Calculated properties

BaTe₅Yb₄ (space group R3̄m)
functional: r2SCAN+rVV10
compression modulus: 42 GPa